formula  symmetry  system  theory  average outward displacement of the defect's nearest neighbors [Å]  largest host-atom relaxation distance [Å]
Nb2MoSi6  #21  neutral Si monovacancy (next to 3 Mo, 2 Nb and 9 Si), supercell size: 36 atoms  DFT (r2SCAN)  -0.044  0.183